| formula | symmetry | case | theory | result |
|---|---|---|---|---|
| tetragonal Dy$_{2}$O$_{2}$IBr | #99 | - | r2SCAN+rVV10 | energy of formation -3.18 eV/atom |
| orthorhombic NbAl$_{2}$ | #62 | - | r²SCAN | resistivity at 300 K of a square wire 8 nm wide in r2SCAN, with any correction for spin-orbit coupling 43.6 μΩ cm; Drude lifetime of the electrons at 300 K in r2SCAN, with any correction for spin-orbit coupling 13.9 fs; phonon-limited resistivity at 77 K by Ziman's formula in r2SCAN, with any correction for spin-orbit coupling 2.86 μΩ cm; plasma energy in r2SCAN 3.62 eV; rise of the phonon-limited resistivity with temperature at 300 K in r2SCAN, with any correction for spin-orbit coupling 0.390 % per K; ratio of the highest to the lowest resistivity by direction in r2SCAN, with any correction for spin-orbit coupling 1.71 |
| orthorhombic NbW$_{3}$Mo$_{2}$ | #74 | (332) slab | r²SCAN | work function 4.06 eV |
| chalcopyrite AgAlS2 | I-42d | - | full matrix elements in PBEsol, on HSE06's bands | electron mobility from full matrix elements 330 cm²/(V s) |
| tetragonal Zn$_{5}$In$_{2}$S$_{8}$ | #119 | - | HSE | lattice thermal conductivity in its best direction at 300 K by the Boltzmann equation in HSE06 10.51 W/(m K) |
| rhombohedral Al$_{6}$C$_{3}$N$_{2}$ | #166 | - | r2SCAN+rVV10 | shear modulus 119 GPa; Young's modulus 293 GPa |
| orthorhombic Al$_{5}$As$_{3}$Se$_{3}$ | #25 | (100) slab | r²SCAN | surface energy 0.69 J/m2 |
| hexagonal NaC$_{6}$ | #191 | - | r²SCAN | density 2.17 g/cm³; energy above competing phases 15 meV/atom; cohesive energy 6.67 eV/atom; states at Fermi level 0.23 per eV per atom |